1. HoIrSi (Pnma): DFT (r2SCAN) C44 112 GPa, C55 90.8 GPa, C66 95.0 GPa
2. LiGdW2O8 (P2/c): DFT (r2SCAN) average net Bader charge per Li atom 0.92 e, average net Bader charge per Gd atom 2.27 e, average net Bader charge per W atom 3.09 e, average net Bader charge per O atom -1.17 e
3. EuAuAs (P6_3/mmc): DFT (r2SCAN) average net Bader charge per Eu atom 1.43 e, average net Bader charge per Au atom -0.71 e, average net Bader charge per As atom -0.72 e
4. Sr2PtAu3Ge4 (P-4m2): DFT (r2SCAN) DOS at EF with SOC 0.45 per eV per atom